1. Sc3MgPtP5 (R-3m): r2SCAN+rVV10 enthalpy of formation -1.25 eV/atom
2. Fe8Rh3Pd (Immm): r2SCAN largest atom-resolved magnetic moment 3.27 μ_B, spontaneous magnetization 2.06 T, Fermi-level spin polarization magnitude 62 %, energy gain of the FM state over the most stable alternative spin configuration 176 meV per magnetic atom
3. triclinic K3Ti2NH3OF15 (P1): G₀W₀@r2SCAN minimum direct G0W0 band gap (r2SCAN starting point) 5.97 eV, energy difference between the lowest direct and fundamental quasiparticle gaps (G₀W₀, r²SCAN starting point) 0.02 eV
4. cubic TiV (Pm-3m): r2SCAN atomic volume 16.2 Å³ per atom
5. tetragonal LaZnPO (P4/nmm): r2SCAN B0 80 GPa
6. tetragonal FeIn2Se4 (iron indium selenide) (I-4): r2SCAN+rVV10 atomic volume 27.0 Å³ per atom
7. monoclinic HgZn2Te3 (Cc): r2SCAN+rVV10 modulus of rigidity 21 GPa, E-modulus 54 GPa
8. monoclinic LiFeGe (P21/m): r2SCAN ρ_calc 5.15 g cm⁻³, decomposition energy ΔEd (compound minus competing phases) 72 meV/atom, energy of cohesion 3.53 eV/atom, N(EF) 0.25 per eV per atom
9. BiPd2ZrS6 (Pm): r2SCAN+rVV10 theoretical VBM–CBM gap 0.00 eV
10. rhombohedral BeSiN2 (beryllium silicon nitride) (R-3m): r2SCAN B0 289 GPa
11. orthorhombic NaGaH4 (sodium tetrahydrogallate) (Cmcm): r2SCAN modulus of rigidity 9 GPa, E-modulus 22 GPa
12. monoclinic CsScS2 (C2/c): derived from DFT (r2SCAN) band gap of the r2SCAN starting point for G0W0 2.89 eV